Simulation summary

Calculations on a bromine-on-tellurium substitution (Br_Te) in GaSiTe4 in #82 (site fraction 1/20) with DFT-PBEsol yield a density of states N(E) averaged over approximately E_F ± 0.4 eV of 0.502 states/eV per atom.
With GAM, we obtain for a neutral strontium vacancy (V_Sr) in Pd4SiSr in #51 (supercell size: 24 atoms) a density of states N(E) averaged over approximately E_F ± 0.4 eV of 0.383 states/eV per atom.
With AM05, we obtain for Sc3CoCu2 in Cmmm a density of states N(E) averaged over approximately E_F ± 0.4 eV of 0.716 states/eV per atom, a spin polarisation near the Fermi level of 0.08 % and a maximum local spin moment of 0.236 μB.
Calculations on Fe6In2B in P-62m with DFT (LDA) yield a density of states N(E) averaged over approximately E_F ± 0.4 eV of 0.888 states/eV per atom, a spin polarisation near the Fermi level of -42.07 %, a maximum local spin moment of 2.253 μB, a magnetocrystalline anisotropy energy E_MCA (positive favors an easy axis) of -0.053 meV per atom, a magnetocrystalline anisotropy constant K (K > 0 for an easy axis) of -0.684 MJ/m³ and an orbital part of the moment on the most strongly magnetic element of 0.057 μB.
Calculations on a neutral oxygen interstitial (O_i) in Cu3Ni in #123 (supercell size: 32 atoms) with WC yield a density of states N(E) averaged over approximately E_F ± 0.4 eV of 0.735 states/eV per atom.
With TM, we obtain for Al4LaSc in #216 a density of states N(E) averaged over approximately E_F ± 0.4 eV of 0.598 states/eV per atom.
Calculations on a neutral iridium-on-indium antisite defect (Ir_In) in In3IrLa3Sn2 in #157 (supercell size: 27 atoms) with DFT-r2SCAN yield a density of states N(E) averaged over approximately E_F ± 0.4 eV of 0.401 states/eV per atom.
With DFT-HSE06, we obtain for a neutral hafnium-on-tin antisite defect (Hf_Sn) (site 1 of 2) in a sheet of HfNbS8Sn2 (supercell size: 36 atoms) a density of states N(E) averaged over approximately E_F ± 0.4 eV of 0.216 states/eV per atom.
Calculations on an arsenic-on-selenium substitution (As_Se) in S2Sb6Se2Te5 in #12 (dopant: As, 25%) with rVV10 yield a density of states N(E) averaged over approximately E_F ± 0.4 eV of 0.341 states/eV per atom.
Calculations on a neutral iridium vacancy (V_Ir) (site 3 of 3) in Ir5Ta3 in #65 (supercell size: 32 atoms) with DFT-HSE06 yield a density of states N(E) averaged over approximately E_F ± 0.4 eV of 0.471 states/eV per atom.
Calculations on a neutral phosphorus vacancy (V_P) (site 3 of 4) in ordered Ta0.75Nb0.25P in #25 (supercell size: 32 atoms) with DFT-PBEsol yield a density of states N(E) averaged over approximately E_F ± 0.4 eV of 0.298 states/eV per atom.
With DFT-r2SCAN, we obtain for Cr substituting for Fe in cubic BaFeO3 in Pm-3m (1 in 7) a density of states N(E) averaged over approximately E_F ± 0.4 eV of 0.088 states/eV per atom, a spin polarisation near the Fermi level of 55.99 %, a total spin magnetic moment of the cell of 26 μB and a maximum local spin moment of 3.797 μB.
With DFT-PBEsol, we obtain for a lanthanum-on-molybdenum substitution (La_Mo) in MoP in #156 (site fraction 1/18) a density of states N(E) averaged over approximately E_F ± 0.4 eV of 0.429 states/eV per atom.
With OFR2, we obtain for a nitrogen-on-carbon substitution (N_C) (site 1 of 2) in BiC3Ti4 in #194 (dopant: N, 4.17%) a density of states N(E) averaged over approximately E_F ± 0.4 eV of 0.506 states/eV per atom.
With AM05, we obtain for a neutral aluminum vacancy (V_Al) in Al3Cu2RhZr3 in #157 (supercell size: 27 atoms) a density of states N(E) averaged over approximately E_F ± 0.4 eV of 0.786 states/eV per atom.
Calculations on a neutral palladium vacancy (V_Pd) (4-fold site) in AgBa2In4Pd3 in #21 (supercell size: 30 atoms) with DFT-HSE06 yield a density of states N(E) averaged over approximately E_F ± 0.4 eV of 0.516 states/eV per atom.